{"formula": "lithium niobate", "sg": "C2/m", "xc": "PBE", "remark": "doubtful: it includes the strain energy of another functional's geometry", "energy per atom referenced to the R-3c structure [meV atom⁻¹]": 6.55}
{"formula": "indium oxide", "sg": "R-3", "xc": "LAK", "remark": "doubtful: it includes the strain energy of another functional's geometry", "energy per atom referenced to the R-3c structure [meV atom⁻¹]": 78.81}